Simulation summary

compound & space group & case & theory & remark & result \\
\hline
TlBa2TaO6 & I4/m & temperature: 300 & Boltzmann equation in PET-MAD, on a structure that the potential relaxed and DFT didn't & - & mean lattice thermal conductivity at 300 K by the Boltzmann equation in a learned potential 2.10 W/(m K); lattice thermal conductivity in its best direction at 300 K by the Boltzmann equation in a learned potential 2.23 W/(m K); lattice thermal conductivity in its worst direction at 300 K by the Boltzmann equation in a learned potential 2.04 W/(m K); ratio of the best direction's lattice thermal conductivity to the worst's at 300 K by the Boltzmann equation in a learned potential 1.09; mean lattice thermal conductivity with one isotope of each element at 300 K by the Boltzmann equation in a learned potential 2.10 W/(m K); mean width of the phonons, as a share of their frequency, at 300 K by the Boltzmann equation in a learned potential 5.5 % \\
monoclinic LiBePdBr$_5$ (lithium beryllium palladium bromide) & No. 6 & - & r2SCAN+rVV10 & - & formation energy -0.94 eV/atom \\
hexagonal NaPbLaCl$_6$ (sodium lead lanthanum chloride) & No. 174 & - & r2SCAN+rVV10 & - & volume 24.3 Å³/atom \\
cubic intermetallic NaLuSn & No. 216 & - & r2SCAN meta-GGA & - & volume 30.6 Å³/atom \\
tetragonal CaY$_2$H$_4$O$_2$ & No. 139 & - & r2SCAN meta-GGA & - & formation energy -1.85 eV/atom \\
rhombohedral Li$_6$Ca$_2$MgO$_6$ (lithium calcium magnesium oxide) & No. 148 & - & r2SCAN meta-GGA & - & electron effective mass 0.56 m_e \\
CaGaAlS4 & I-4 & - & r2SCAN meta-GGA & - & theoretical band gap 3.88 eV \\
monoclinic CsAgCdSe$_2$ (cesium silver cadmium selenide) & No. 14 & temperature: 300 & Boltzmann equation in r2SCAN+rVV10 & - & mean lattice thermal conductivity at 300 K by the Boltzmann equation in r2SCAN 0.57 W/(m K); lattice thermal conductivity in its worst direction at 300 K by the Boltzmann equation in r2SCAN 0.53 W/(m K); ratio of the best direction's lattice thermal conductivity to the worst's at 300 K by the Boltzmann equation in r2SCAN 1.17; mean width of the phonons, as a share of their frequency, in r2SCAN with dispersion forces at 300 K 5.9 %; share of the lattice thermal conductivity that is tunnelling between modes in r2SCAN with dispersion forces at 300 K 29 % \\
orthorhombic Li$_4$(BH$_4$)Cl$_3$ & No. 36 & - & r2SCAN meta-GGA & without LO-TO splitting & highest zone-center phonon 2478 cm-1 \\
tetragonal Cd$_3$Se$_2$Br$_2$ & No. 115 & - & an optimally tuned hybrid with spin-orbit coupling & - & theoretical band gap 3.23 eV \\
BaPb2S3 & Immm & - & r2SCAN+rVV10 & - & formation energy -1.25 eV/atom \\
trigonal Na$_6$SnSb (sodium tin antimonide) & No. 156 & - & r2SCAN meta-GGA & - & root-mean-square Fermi velocity 3.38 10⁵ m/s; ratio of the middle to the lowest plasma frequency 7.9 \\
orthorhombic LiTl$_2$VO$_4$ (lithium thallium vanadium oxide) & No. 36 & - & HSE06 hybrid DFT & - & theoretical least direct gap 4.31 eV; theoretical band gap with spin-orbit coupling 3.98 eV \\
TlBi & Cmcm & - & r2SCAN+rVV10 & - & magnetic moment 0.00 μB/atom \\
rhombohedral ordered PtGe$_{0.5}$Si$_{0.5}$Se & No. 146 & - & r2SCAN+rVV10 & - & hole mass in the heaviest direction 0.39 mₑ; holes' distance to the next band at their edge 0.64 eV; electrons' least distance to the next band, among the states near their edge 0.11 eV; holes' least distance to the next band, among the states near their edge 0.28 eV; distance from the electrons' edge to the other spin's 0.00 eV; distance from the holes' edge to the other spin's 0.00 eV \\
orthorhombic ordered Ta$_{0.5}$Nb$_{0.5}$ & No. 65 & - & r2SCAN meta-GGA & - & magnetic moment 0.00 μB/atom \\
tetragonal CaCuH$_2$ (calcium copper hydride) & No. 123 & - & r2SCAN meta-GGA & - & density 3.96 g/cm³; energy above competing phases 198 meV/atom; states at Fermi level 0.22 per eV per atom \\
monoclinic TlAsTe$_2$ & No. 9 & - & r2SCAN meta-GGA & - & density 6.29 g/cm³; energy above competing phases 18 meV/atom; cohesive energy 2.50 eV/atom \\
trigonal intermetallic SrMg$_2$Bi$_2$ & No. 164 & - & r2SCAN with spin-orbit coupling & - & inversion energy by r2SCAN (negative if inverted) 0.53 eV \\
LiLuC & F-43m & - & r2SCAN+D4 with independent particles and r2SCAN+D4's gap & - & electronic permittivity by independent particles 10.31; spread of the onset of absorption between polarisations 0.00 eV \\
tetragonal Rb$_2$CaH$_4$ (rubidium calcium hydride) & No. 139 & - & DD-r2SCANH with spin-orbit coupling & - & excess of the least direct gap over the band gap by DD-r2SCANH 0.00 eV \\
orthorhombic potassium cuprate(III) & No. 63 & - & r2SCAN+rVV10 & - & density 3.34 g/cm³; cohesive energy 3.87 eV/atom \\
tetragonal zirconium(III) fluoride & No. 130 & - & r2SCAN meta-GGA & - & magnetic moment 0.00 μB/atom \\
trigonal LaGePO$_6$ & No. 149 & temperature: 300, grain: 20 & Boltzmann equation in PET-MAD, on a structure that the potential relaxed and DFT didn't & - & mean lattice thermal conductivity at 300 K by the Boltzmann equation in a learned potential 9.46 W/(m K); lattice thermal conductivity in its best direction at 300 K by the Boltzmann equation in a learned potential 10.13 W/(m K); lattice thermal conductivity in its worst direction at 300 K by the Boltzmann equation in a learned potential 8.13 W/(m K); ratio of the best direction's lattice thermal conductivity to the worst's at 300 K by the Boltzmann equation in a learned potential 1.25; mean lattice thermal conductivity with one isotope of each element at 300 K by the Boltzmann equation in a learned potential 9.52 W/(m K); mean width of the phonons, as a share of their frequency, at 300 K by the Boltzmann equation in a learned potential 1.3 % \\